[HSE06] HZO (HfZrO₄) (space group Pc), Hf-site Y (YHf), polar orthorhombic phase, Hf and Zr in alternate (001) planes, charge +1, spin 1, about C1 symmetry, nucleus: Hf with 7 O at 2.01 to 2.20 Å, 2.2 Å from the atom with the most spin (remark: a lower, rearranged state exists; the defect's images may have set the spin's place): ∫(ρ↑ − ρ↓) dV over the atom's Voronoi cell = -0.024 electrons, s-orbital spin population in the atom's PAW sphere = -0.001 electrons, p-projected spin magnetization within the atom's PAW sphere = -0.001 electrons, atomic d spin population ρ_d (PAW sphere) = -0.023 electrons
[PBEsol on HSE06 geometries] monoclinic hafnia (space group P2₁/c), Nb-Y pair (NbHf–YHf), charge -1, spin 1/2, about C1 symmetry, nucleus: Hf with 7 O at 2.06 to 2.25 Å, 3.44 Å from the atom with the most spin: ∫(ρ↑ − ρ↓) dV over the atom's Voronoi cell = 0.011 electrons
[r2SCAN on HSE06 geometries] 4H-SiC (space group P63mc), B on Si's site next to Cl on C's site, 4H polytype, charge +1, spin 1/2, on the hexagonal site of C and the quasi-cubic site of Si, about C1 symmetry, nucleus: Si with 4 C at 1.89 to 1.91 Å and 1 Si at 2.64 Å, 2.64 Å from the atom with the most spin: ∫(ρ↑ − ρ↓) dV over the atom's Voronoi cell = 0.054 electrons